Crystal; Case; Theory; Remark; Isotropic component of the ¹⁸³W hyperfine interaction [MHz]
m-hafnium oxide; Si–W complex (Si_Hf–W_Hf), charge 0, spin 1, about C1 symmetry, nucleus: W with 7 O at 2.03 to 2.36 Å, part of the defect and with the most spin; DD-PBE0 on HSE06 geometries; "transition-metal guests' couplings missed their lab check; much of the isotropic part may be the PAW potential's error; the PAW potential made test molecules' isotropic parts too large; the orbital term is left out, and may be large; the isotropic part lacks core polarization"; -166